DFT (r2SCAN) predicts that a neutral vacancy on the Sc sublattice in ScNiNO (space group Pmmm) (32-atom supercell) (remark: doubtful) has a net spin moment of the cell of 0.002 μB and a largest spin moment on one atom of 1.515 μB.
DFT (PBEsol) gives V substituting for Cd (site 2 of 2) in MgCd2Hg2Te5 (space group Cm) (1 in 6) (remark: doubtful: the moment doesn't fit the electron count, so bands are partly filled on this k-mesh) a net spin moment of the cell of 2.75 μB and a largest spin moment on one atom of 2.318 μB.
LDA+U gives a neutral Rb interstitial in cubic RbNiF<sub>3</sub> (space group Pm-3m) (30-atom supercell) (remark: doubtful) a net spin moment of the cell of 0.000 μB and a largest spin moment on one atom of 1.695 μB.
DFT (PBEsol) gives Ga-site Se in orthorhombic LaGaO<sub>3</sub> (space group Pnma) (1 out of 8) a net spin moment of the cell of 1 μB and a largest spin moment on one atom of 0.292 μB.
HLE16 gives neutral interstitial Cu in KMnSbCl<sub>6</sub> (space group P312) (27-atom supercell) a net spin moment of the cell of 16 μB and a largest spin moment on one atom of 4.659 μB.
DFT (LDA) gives Hg substituting for Ga in hexagonal YGaO3 (space group P63cm) (1 in 6) a net spin moment of the cell of 1 μB and a largest spin moment on one atom of 0.167 μB.
r2SCAN+rVV10 gives Ge-site Ni in chalcopyrite CdGeP<sub>2</sub> (1 out of 8) a net spin moment of the cell of 2 μB and a largest spin moment on one atom of 0.830 μB.
DFT (r2SCAN) gives Cd substituting for V in VPd3 (space group Pm-3m) (1 in 8) (remark: doubtful) a net spin moment of the cell of 9.37 μB.
r2SCAN+rVV10 gives a neutral vacancy on the I sublattice in K<sub>2</sub>LaO<sub>6</sub>I (space group Fm-3m) (40-atom supercell) a net spin moment of the cell of 0.999 μB and a largest spin moment on one atom of 0.062 μB.
rVV10 predicts that V substituting for Mo in ZnTeMoO6 (space group P21212) (1 in 4) (remark: doubtful: the cell isn't fully relaxed) has a net spin moment of the cell of 1 μB and a largest spin moment on one atom of 0.122 μB.
TASK gives a neutral Sn-on-Br antisite (2-fold site) in SnBr<sub>2</sub> (space group P6<sub>3</sub>/m) (36-atom supercell) a net spin moment of the cell of 1 μB and a largest spin moment on one atom of 0.217 μB.
AM05 predicts that neutral interstitial Li in LaOH (space group R-3m) (24-atom supercell) has a net spin moment of the cell of 1 μB and a largest spin moment on one atom of 0.027 μB.
r2SCAN-L predicts that Ca substituting for Sn in 4H-SnS2 (space group P63mc) (1 in 8) (remark: doubtful) has a net spin moment of the cell of 1.107 μB and a largest spin moment on one atom of 0.119 μB.
DFT (LDA) gives P substituting for O (2-fold site) in KN2O2SF5 (space group P21/m) (1 in 8) a net spin moment of the cell of 1 μB and a largest spin moment on one atom of 0.967 μB.
DFT (PBEsol) gives a neutral vacancy on the Cs sublattice in Cs<sub>2</sub>InCrI<sub>6</sub> (space group Fm-3m) (40-atom supercell) (remark: not the ground state; doubtful: the moment doesn't fit the electron count, so bands are partly filled on this k-mesh) a net spin moment of the cell of 12.72 μB and a largest spin moment on one atom of 3.112 μB.
DFT (r2SCAN) predicts that a neutral vacancy on the Pd sublattice in Co<sub>4</sub>PdNi (space group P-6m2) (54-atom supercell) (remark: doubtful) has a net spin moment of the cell of 76.15 μB.
DFT (LDA) gives a neutral Zr-on-Ca antisite in Ca6ZrSe8 (space group Fm-3m) (30-atom cell) (remark: doubtful) a net spin moment of the cell of 0.184 μB and a largest spin moment on one atom of 0.137 μB.
DFT (PBEsol) predicts that a neutral vacancy on the P sublattice (site 4 of 4) in InAl<sub>2</sub>P<sub>3</sub> (space group R3) (48-atom supercell) has a net spin moment of the cell of 1 μB and a largest spin moment on one atom of 0.067 μB.
DFT (r2SCAN) predicts that W-site Ta (site 1 of 2) in Sr<sub>3</sub>WO<sub>6</sub> (space group R-3) (1 out of 4) has a net spin moment of the cell of 1 μB and a largest spin moment on one atom of 0.097 μB.
PBEsol+D3(BJ) predicts that Al-site Ge in Li<sub>5</sub>AlS<sub>4</sub> (space group P2<sub>1</sub>/m) (1 out of 4) has a net spin moment of the cell of 1 μB and a largest spin moment on one atom of 0.154 μB.
r2SCAN+rVV10 gives Ga-site Mn in InGaZnO<sub>4</sub> (space group R3m) (1 out of 4) a net spin moment of the cell of 4 μB and a largest spin moment on one atom of 3.387 μB.
DFT (r2SCAN) gives Mg-site Te in MgTa<sub>2</sub>O<sub>6</sub> (space group P4<sub>2</sub>/mnm) (1 out of 4) (remark: doubtful: the moment doesn't fit the electron count, so bands are partly filled on this k-mesh) a net spin moment of the cell of 1.63 μB and a largest spin moment on one atom of 0.286 μB.
OFR2 predicts that Nb-site Mg in rhombohedral KNbO<sub>3</sub> (14.3% Mg substitution) (remark: doubtful: the moment doesn't fit the electron count, so bands are partly filled on this k-mesh) has a net spin moment of the cell of 1.763 μB and a largest spin moment on one atom of 0.098 μB.
WC gives F-site O (site 1 of 3) in SnF<sub>3</sub> (space group C2/c) (1 out of 36) a net spin moment of the cell of 1 μB and a largest spin moment on one atom of 0.370 μB.
rMS-RPBEl predicts that a neutral vacancy on the As sublattice (site 3 of 3) in Al<sub>7</sub>P<sub>2</sub>As<sub>5</sub> (space group Imm2) (28-atom supercell) has a net spin moment of the cell of 1.001 μB and a largest spin moment on one atom of 0.067 μB.
DFT (r2SCAN) predicts that Si-site Zn (site 2 of 2) in 4H-SiC (space group P6<sub>3</sub>mc) (1 out of 16) (remark: doubtful: the moment doesn't fit the electron count, so bands are partly filled on this k-mesh) has a net spin moment of the cell of 0.801 μB and a largest spin moment on one atom of 0.101 μB.
r2SCAN+D3(BJ) predicts that a neutral vacancy on the Sc sublattice in SrSc<sub>2</sub>O<sub>4</sub> (space group Cmcm) (42-atom supercell) has a net spin moment of the cell of 3 μB and a largest spin moment on one atom of 0.805 μB.
DFT (r2SCAN) predicts that Co-site Ni in CoPtF<sub>6</sub> (space group R-3) (1 out of 4) has a net spin moment of the cell of 11 μB and a largest spin moment on one atom of 2.688 μB.
AM05 predicts that Ca substituting for Rb in RbKAuSb (space group P21/m) (1 in 8) (remark: doubtful) has a net spin moment of the cell of 0.003 μB and a largest spin moment on one atom of 0.000 μB.
DFT (r2SCAN) gives Ni substituting for Fe in YFe2O4 (space group P2/m) (1 in 8) (remark: doubtful: the moment doesn't fit the electron count, so bands are partly filled on this k-mesh) a net spin moment of the cell of 3.619 μB and a largest spin moment on one atom of 3.795 μB.
DFT (LDA) gives Se-site I in pyrite-type MgSe<sub>2</sub> (space group Pa-3) (1 out of 16) a net spin moment of the cell of 1 μB and a largest spin moment on one atom of 0.526 μB.
DFT (r2SCAN) gives Zn-site Co in Ca<sub>3</sub>ZnMnO<sub>6</sub> (space group R-3c) (1 out of 4) (remark: not the ground state) a net spin moment of the cell of 15 μB and a largest spin moment on one atom of 2.645 μB.